Within PET-OMAD-S (machine-learned potential), BaPtSi3 in I4mm (-3% biaxial strain in the (001) plane) is found to have a volume of 19 Å3/atom.
monoclinic ZrWSe4 in P2/m was studied in rVV10, where its volume equals 23 Å3/atom.